Simulation summary

Q: What does PBE give for Fe₄CoNi₂ (space group R3̄m, rhombohedral)?
A: The magnetic moment per atom is 2.0 μ_B/atom.

Q: What does PBE give for the PtNi₅ (100) surface (space group Cmmm, orthorhombic) (7.2 Å slab)?
A: The magnetic moment per atom is 0.6 μ_B/atom.

Task: estimate the PBEsol result for the L21 FeCo₂Si (110) surface (5.9 Å slab).
Answer: magnetic moment per atom 1.2 μ_B/atom

Q: What does vdW-DF-cx give for a (001) slab of FeCo₃ (approximately 8 Å thick, {111} in cubic notation, with aluminum replacing the outermost iron)?
A: The magnetic moment per atom is 1.0 μ_B/atom.